Simulation summary

r²SCAN predicts that Sr2GaAlS5 [Cmc2_1, orthorhombic] has a strongest IR peak position of 223 cm⁻¹, an integrated IR intensity (strongest peak) of 751 km/mol, a total IR intensity of 3857 km/mol and a maximum polar-mode LO frequency ωLO of 449 cm⁻¹.